Simulation summary

* O4 Sn1 V1 in I41md, #109: PBEsol+DMFT maximum long-time d-shell magnetic moment in the paramagnetic phase 1.001 μB, largest unscreened (instantaneous) d-shell local moment 1.528 μB